Simulation summary

Compound, Symmetry, Case, Method, Remark, Result
triclinic Bi4V2O11, P-1, "neutral vanadium antisite on the Bi site (site 2 of 2), 34-atom cell", HSE06, -, calculated widest band gap in the vicinity of the Fermi level 2.912 eV; calculated energy gap between occupied and unoccupied states 2.912 eV; total spin magnetic moment of the cell 2 μB
tetragonal Zr2PdPtIn4, P4/mmm, -, r²SCAN-L, -, D(E) averaged from about 0.4 eV below to about 0.4 eV above EF 0.457 states/eV per atom
monoclinic Cu2As2O7, C2/c, "point defect N_O (site 1 of 4), 1 in 28", r²SCAN, not the ground state, total spin magnetic moment of the cell 8.96 μB; maximum local spin moment 0.800 μB
monoclinic SrAg3Ga2, C2/m, -, HSE12s, -, calculated E_gap 0.0 eV
monoclinic Co3Ag2Cu3, Cm, "neutral point defect v_Co (next to 5 Ag, 2 Co and 5 Cu), 24-atom cell", r²SCAN, -, average nearest-neighbor outward relaxation at the defect site -0.014 angstrom; maximum host-atom displacement 0.182 angstrom
BaInSnH, P3m1, -, HSE06, -, calculated widest band gap in the vicinity of the Fermi level 0.840 eV; calculated energy gap between occupied and unoccupied states 0.840 eV
monoclinic RbO2F2, C2/m, -, LDA, -, D(E) averaged from about 0.2 eV below to about 0.2 eV above EF 0.854 states/eV per atom
tetragonal Hf8NiGe3, P422, -, r²SCAN, -, formation energy from the elements -0.6 eV atom⁻¹